First-principles data

Q: What does PBEsol ΔSCF on r²SCAN+rVV10 geometries give for a surface Mg atom (bonded to 5 O, and to F of the adsorbate; 1.1 Å below the adsorbate-free surface's top heavy atom; Mg-O 1.99 to 2.16 Å, Mg-adsorbate F 1.96 Å) beside reacted WF6 (split into F5OW (with O from the slab, with no bond to the surface) and F (on Mg)) on hydroxyl-terminated MgO(111) with 13.1 bridging OH groups per square nanometer (areal coverage of 1.09 per square nanometer) (remark: its lab check passed, but had no case like this; its calibration, in a metal, may not carry over; other products may be lower)?
A: The E<sub>B</sub>(Mg 2p3/2) (adsorbate-free surface E<sub>vac</sub> = 0, calibrated to one experimental line) is 51.72 eV.